First-principles data

crystal	space group	method	volumetric mass density [g/cm³]	nearest-neighbor distance averaged over all atoms [angstrom]	lattice parameter along the a axis [angstrom]	b lattice parameter [angstrom]	unit-cell parameter c [angstrom]	conventional unit-cell parameter β [degrees]
Ca3Sn2PbTe6	C2/m	HSE06	5.609	3.183	14.32	6.398	9.062	108.4